DFT results

| Formula | Symmetry | Functional | Cohesive energy with spin-orbit coupling [eV/atom] |
|---|---|---|---|
| La3Ti2TaO11 | Pmc21 | r²SCAN | 7.10 |
| HfP2S7 | Fddd, orthorhombic | r2SCAN+rVV10 | 4.20 |
| CaHfO3 | P4mm | r²SCAN | 6.85 |
| C16H13NO6W | P-1, triclinic | r2SCAN+rVV10 | 5.18 |
| IrSi3P3 | P2_1, monoclinic | r²SCAN | 4.85 |
| Ta2Zn4O9 | P-1, triclinic | r²SCAN | 5.40 |
| PtCa2O4 | Cmmm, orthorhombic | r²SCAN | 5.17 |
| YIrF6 | R-3 | r²SCAN | 4.93 |
| Os3TiK2O12 | C2, monoclinic | r²SCAN | 5.19 |
| HfMgCl6 | P-31c, trigonal | r2SCAN+rVV10 | 4.18 |
| OsLuO4 | P-1, triclinic | r²SCAN | 6.20 |
| NaPtO3 | R-3 | r²SCAN | 3.93 |
| HfO6S | Pnma, orthorhombic | r²SCAN | 5.28 |
| PtS2O6F2 | P-3, trigonal | r2SCAN+rVV10 | 4.00 |
| Li2HfS3 | C2/m | r²SCAN | 4.73 |
| HfK2Cl8 | C2/m, monoclinic | r2SCAN+rVV10 | 3.55 |
| Ir4La9RbO24 | I4/m, tetragonal | r²SCAN | 6.06 |
| IrCoKS3 | P2_1/m, monoclinic | r²SCAN | 4.18 |
| Rb2Pt(OH)6 | P-3 | r2SCAN+rVV10 | 3.79 |
| TiMnIrAl | I-4m2 | r²SCAN | 5.20 |
| IrZrMg2 | F-43m, cubic | r²SCAN | 4.27 |
| C7H3NO5W | P2_1/c, monoclinic | r2SCAN+rVV10 | 5.65 |
| La2WO6 | P2/c | r²SCAN | 6.84 |
| Rb6Ta4S25 | C2/c | r2SCAN+rVV10 | 4.15 |